| Formula | Symmetry | Case | Theory | Highest spin moment of any atom [μB] |
|---|---|---|---|---|
| Li2CrO4 (dilithium chromate) | Cmcm, No. 63 | V_{Li}^0 center (6-fold site), 28 atoms per supercell | r2SCAN+rVV10 | 0.153 |